Simulation summary

Ir2ZnSi2 (space group P-3m1), (0001) surface, 11.0 Å film / WC (remark: doubtful: it includes the strain energy of another functional's geometry) / γ_surf: 1.45 J/m^2
PbCdI4 (space group P2/m), 2D form, 1 layer / LDA / E_vac − E_CBM: 4.21 eV
L12 MnNi3 (111), 4.0 Å film / PBEsol / nearest-neighbor distance averaged over all atoms: 2.416 Å / extent of the slab's atomic coordinates along the surface normal: 2.223 Å / min. internuclear distance: 2.394 Å
In2PSb, (11-20) film, about 8 Å thick (on the ordered crystal's own axes), with As for the outermost P / PBEsol (remark: doubtful) / density of states N(E) averaged over approximately EF ± 0.2 eV: 0.442 states/eV per atom
Si2C (space group Imm2) / PET-MAD-S 1.6 (machine-learned potential) / cell volume per atom: 12.8 A^3/atom
alpha-cristobalite SiO2 (space group P41212), neutral Si vacancy, 24-atom cell / PBE / total spin magnetic moment of the cell: 3.999 Bohr magnetons
ThTc2Si2 (space group I4/mmm), Sr replacing Th (SrTh), under +1.6% of biaxial strain in the (001) plane (on the ordered crystal's own axes), 1 in 5 / PBEsol / density of states N(E) averaged over approximately EF ± 0.4 eV: 0.861 states/eV per atom
Sn4S7Se (space group R3m), Cl replacing S (ClS) (site 2 of 3), 1 in 14 / PW91 (remark: doubtful: it includes the strain energy of another functional's geometry) / substitutional energy: -0.49 eV
L10 NiFe (space group P4/mmm), (110) surface, 8.7 Å film / PBEsol / nearest-neighbor distance averaged over all atoms: 2.438 Å / extent of the slab's atomic coordinates along the surface normal: 6.959 Å / min. internuclear distance: 2.422 Å
LaSiGeNbO8 (space group I-4m2) / MACE-MPA-0 (machine-learned potential) / Debye temperature derived from elastic moduli: 389.7 K
W3GeSi5 (space group Fmm2) / PET-OMAD-S (machine-learned potential) (remark: without LO-TO splitting) / ω_max(Γ): 413 1/cm
Al4GeO8 (space group C2/m), (001) surface, 7.6 Å film / PBE / E_vac − E_CBM: 4.89 eV